First-principles data

Q: What does r²SCAN give for Zr₂Ni₉Ga (space group P4/mmm, no. 123)?
A: The resistivity times mean free path along worst axis is 41.9 ×10⁻¹⁶ Ω m² and the spin polarisation of current is 17 %.

Task: estimate the r2SCAN+rVV10 result for C₁₇H₁₁Cl₂N₃O (space group P-1, no. 2).
Answer: energy above hull 354 meV/atom, cohesive energy 5.21 eV/atom and density 1.53 g/cm³

Task: estimate the r²SCAN result for WRh₂Cu (space group I4/mmm, no. 139).
Answer: elastic constant (C11) 359 GPa, elastic constant (C12) 224 GPa, elastic constant (C13) 240 GPa, elastic constant (C33) 402 GPa, elastic constant (C44) 148 GPa and elastic constant (C66) 183 GPa

Task: estimate the r2SCAN shifted to the HSE06 gap result for Bi5O7(NO3) (space group P21/c).
Answer: refractive index at long wavelengths 2.11, electronic permittivity 4.43, refractive index at 589 nm 2.17, birefringence at long wavelengths 0.054, birefringence at 589 nm 0.062 and Abbe number 22